Simulation summary

B3 beryllium telluride
functional: r2SCAN
density: 5.01 g/cm^3
formation energy ΔE_cp relative to the most competing phases: -465 meV per atom
cohesive energy per atom: 3.50 eV/atom
experiment: density 5.09 g/cm³ (zincblende, calculated density), cohesive energy 661 kJ/mol (heats of formation)

M'-YTaO4 [P2/c]
functional: r2SCAN
density: 7.52 g/cm^3
formation energy ΔE_cp relative to the most competing phases: -65 meV per atom
cohesive energy per atom: 7.44 eV/atom
experiment: YTaO4 (M' monoclinic, P2/c): density 7.55 g/cm³ (lightly doped phosphor)

La2Pd5Ga3 [Ibam]
functional: r2SCAN
density: 8.73 g/cm^3
formation energy ΔE_cp relative to the most competing phases: 21 meV per atom
cohesive energy per atom: 4.53 eV/atom
N(E_F): 0.53 per eV per atom

CsK(ClO4)2 [R-3m]
functional: r2SCAN
density: 2.99 g/cm^3
formation energy ΔE_cp relative to the most competing phases: 21 meV per atom
cohesive energy per atom: 2.98 eV/atom

La2Sc2Si2O [I4/mmm]
functional: PBEsol
density: 5.02 g/cm^3
formation energy ΔE_cp relative to the most competing phases: -65 meV per atom
N(E_F): 0.76 per eV per atom

NaAs [P212121]
functional: r2SCAN
density: 3.37 g/cm^3
formation energy ΔE_cp relative to the most competing phases: -23 meV per atom
cohesive energy per atom: 2.49 eV/atom

BaRh [Cmcm]
functional: r²SCAN+rVV10
density: 6.73 g/cm^3
formation energy ΔE_cp relative to the most competing phases: 2 meV per atom
cohesive energy per atom: 4.21 eV/atom
N(E_F): 0.64 per eV per atom

zinc pyroarsenate [C2/c]
functional: r2SCAN
density: 4.79 g/cm^3
formation energy ΔE_cp relative to the most competing phases: 1 meV per atom
cohesive energy per atom: 4.08 eV/atom

KPd2In3 [Cmcm]
functional: r²SCAN+rVV10
density: 6.94 g/cm^3
formation energy ΔE_cp relative to the most competing phases: 33 meV per atom
cohesive energy per atom: 3.39 eV/atom
N(E_F): 0.41 per eV per atom

Sc6Sb5Te [C2/m]
functional: r2SCAN
density: 5.48 g/cm^3
formation energy ΔE_cp relative to the most competing phases: -3 meV per atom
cohesive energy per atom: 4.44 eV/atom
N(E_F): 0.23 per eV per atom

Th2CN [R-3m]
functional: r2SCAN
density: 11.05 g/cm^3
formation energy ΔE_cp relative to the most competing phases: -3 meV per atom
cohesive energy per atom: 7.17 eV/atom
N(E_F): 0.31 per eV per atom

PrCr2Si2C [P4/mmm]
functional: r2SCAN
density: 5.89 g/cm^3
formation energy ΔE_cp relative to the most competing phases: 34 meV per atom
N(E_F): 0.43 per eV per atom

Tl2GeSe3 [P-1]
functional: r²SCAN+rVV10
density: 6.83 g/cm^3
formation energy ΔE_cp relative to the most competing phases: -2 meV per atom
cohesive energy per atom: 3.23 eV/atom
experiment: density 6.81 g/cm³ (triclinic, X-ray density)

Cs2HgAsI6 [Fm-3m]
functional: r²SCAN+rVV10
density: 5.25 g/cm^3
formation energy ΔE_cp relative to the most competing phases: 51 meV per atom
cohesive energy per atom: 2.27 eV/atom
N(E_F): 0.19 per eV per atom

Ag2InGaTe4 [I-4]
functional: r²SCAN+rVV10
density: 5.95 g/cm^3
formation energy ΔE_cp relative to the most competing phases: 2 meV per atom
cohesive energy per atom: 3.07 eV/atom

cesium trivanadate [P21/m]
functional: r²SCAN+rVV10
density: 4.03 g/cm^3
formation energy ΔE_cp relative to the most competing phases: -21 meV per atom
cohesive energy per atom: 5.78 eV/atom

Ag2HgSI2 [Cmc21]
functional: rev-vdW-DF2
density: 6.23 g/cm^3
formation energy ΔE_cp relative to the most competing phases: 0 meV per atom
experiment: Ag2HgSI2 (orthorhombic): density 6.35 g/cm³ (X-ray density)

titanium tin carbide MAX phase
functional: r2SCAN
density: 6.32 g/cm^3
formation energy ΔE_cp relative to the most competing phases: -26 meV per atom
cohesive energy per atom: 5.86 eV/atom
N(E_F): 0.43 per eV per atom
experiment: density 6.36 g/cm³

Ca4Al6O12Te [I-43m]
functional: r2SCAN
density: 2.78 g/cm^3
formation energy ΔE_cp relative to the most competing phases: -5 meV per atom
cohesive energy per atom: 6.09 eV/atom

CaCu5-type YFe5 [P6/mmm]
functional: r2SCAN
density: 6.82 g/cm^3
formation energy ΔE_cp relative to the most competing phases: 21 meV per atom
cohesive energy per atom: 4.57 eV/atom
N(E_F): 0.81 per eV per atom

Pt5ZnGa2 [Cmmm]
functional: r2SCAN
density: 16.67 g/cm^3
formation energy ΔE_cp relative to the most competing phases: 2 meV per atom
cohesive energy per atom: 5.01 eV/atom
N(E_F): 0.14 per eV per atom

CaBi2 [Cmcm]
functional: r2SCAN
density: 8.13 g/cm^3
formation energy ΔE_cp relative to the most competing phases: 7 meV per atom
cohesive energy per atom: 2.84 eV/atom
N(E_F): 0.29 per eV per atom

NaCd3O4 [Pm-3m]
functional: r2SCAN
density: 7.05 g/cm^3
formation energy ΔE_cp relative to the most competing phases: 63 meV per atom
cohesive energy per atom: 3.13 eV/atom
N(E_F): 0.43 per eV per atom

LiYPdGe2 [I-4m2]
functional: r2SCAN
density: 6.49 g/cm^3
formation energy ΔE_cp relative to the most competing phases: -34 meV per atom
cohesive energy per atom: 4.31 eV/atom
N(E_F): 0.30 per eV per atom